First-principles data

formula, symmetry, method, remark, bulk modulus B_0 [GPa]
Cs2MgI4, No. 11, r2SCAN meta-GGA, -, 7
Sc4Ru3Pd, No. 141, PET-MAD-S 1.6 (machine-learned potential), -, 123
MnNiSb2, No. 164, HSE06 hybrid DFT, not the ground state, 77
FePd, No. 51, MACE-MPA-0 (machine-learned potential), -, 162
Nb2Co4Pt3, No. 164, r2SCAN meta-GGA, doubtful: the cell is unstable against strain in DFT, 217
FeGaAl, No. 131, r2SCAN meta-GGA, not the ground state, 116
Al5Sb4As, No. 166, DFT (PBEsol), -, 71
Zn3NbAu4, P4/mmm, DFT (PBEsol), -, 156